Computed values

We ran r²SCAN+rVV10 with HSE06 band edges on Fe$_2$O$_3$(0001) (R$\bar{3}$c) on AgCoO$_2$(0001) (P6$_3$/mmc) and found that its valence offset (film less substrate) is -0.73 eV and its conduction offset (film less substrate) is -0.08 eV. When WSe$_2$(0001) (P6$_3$/mmc) on Bi$_2$MoO$_6$(100) (Pca2$_1$) is calculated with r²SCAN+rVV10 with HSE06 band edges, the valence offset (film less substrate) is 2.57 eV and the conduction offset (film less substrate) is 0.94 eV. When Sr$_2$NI(10$\bar{1}$4) (R$\bar{3}$m) on a TiNiSn(110) (F$\bar{4}$3m) substrate is calculated with r²SCAN+rVV10, the work of separation is 1.33 J/m², the shortest distance across is 1.88 Å and the interface dipole is -2.29 eV. We ran DFT-r2SCAN on CoSi$_2$(111)/Si(111) interface (type B) with interstitial O (1.95 x 10^14 cm^-2) (remark: the contact is strongly strained; an idealized interface; this method failed its lab check) and found that its segregation energy (from the interior of Si) is 0.04 eV, its segregation energy (from the interior of CoSi2) is -1.16 eV and its partition energy (inside CoSi2 less inside Si) is 1.20 eV.